Calculated properties

Formula; Case; Theory; Remark; Core-level Cu 2p3/2 binding energy (from the Fermi level, calibrated to one measured line) [eV]; Core-level Cu 2p3/2 binding-energy shift (relative to the substrate's own line) [eV]
bare (111)-oriented copper surface; "surface Cu atom (bonded to 9 Cu, and to N of the adsorbate; 0.2 Å above the adsorbate-free surface's top heavy atom) beside the adsorbed product of the step NMe2* → MeN=CH2* + H* (earlier: NMe2 is adsorbed alone), coverage 1.14 per nm²"; PBEsol ΔSCF on r2SCAN+rVV10 geometries; "its lab check passed, but had no case like this; the product may have lower forms"; 932.56; -0.25